When a (1 0 0)-oriented surface of Nb-Ru-Ir compound Nb4Ru5Ir (space group P-1) (8.9 Å film) is calculated with PET-OMAD-S (machine-learned potential), the specific surface energy is 2.48 J m-2.

When a (1 1 0)-oriented surface of Nb-Ni-Al compound NbNiAl2 (space group P4/mmm) (6.0 Å film) is calculated with BLYP (remark: doubtful: it includes the strain energy of another functional's geometry), the specific surface energy is 1.20 J m-2.